First-principles data

Tl3PaPu3Se8 (R-3m)
functional: r2SCAN+rVV10
number of electrons in occupied 6s states per Tl atom: 1.9
VBM-referenced center of mass of the occupied Tl 6s partial DOS: -5.25 eV
number of electrons in occupied 6p states per Tl atom: 0.9
number of electrons in occupied 6d states per Pa atom: 2.4
number of electrons in occupied 5f states per Pa atom: 1.8
VBM-referenced center of mass of the occupied Pa 5f partial DOS: -1.11 eV

Mn2SnF6 (P-31m)
functional: r2SCAN+U
distance to the convex hull: 68 meV per atom
D_calc: 4.20 g cm⁻³
formation energy with SOC: -2.703 eV atom⁻¹